DFT results

1. NaLiMnBr2Cl2 (space group Pm, no. 6): PBEsol (remark: doubtful) electron effective mass 2.07 m_e